First-principles data

Formula & System & Theory & Remark & Anion vertical detachment energy [eV] \\
\hline
gaseous WF3Cl & name: chlorotrifluorotungsten & PBE0-D3(BJ)//ωB97X-D3(BJ) & not checked against measurements & 2.61 \\